Simulation summary

r2SCAN predicts that an excess Ag atom in non-crystalline SiO2 (q = +1 e, averaged over the simulation cells) (remark: this method missed its lab check; a learned potential made the glass) has an Em for migration 10 Å away from the lowest-energy site of 0.55 eV. r²SCAN+rVV10 on r²SCAN geometries gives an extra Co atom in amorphous Si3N4 (charge +1, mean over cells) (remark: not checked against measurements; a learned potential made the glass; the guest binds to a flaw of the glass in some cells; a lower path may be missing) an Em for migration 10 Å away from the lowest-energy site of 2.61 eV.